First-principles data

Formula  Symmetry  Method  Net moment [μB per atom]
LiAuS  Fddd  r²SCAN  0.00